First-principles data

Q: What does GGA-PBE give for RhNbP (Pnma)?
A: The formation energy is -0.92 eV per atom.

Q: What does r²SCAN+U give for CuCoF6 (P-31c)?
A: The density is 4.46 g/cm³ and the energy above competing phases is 12 meV/atom.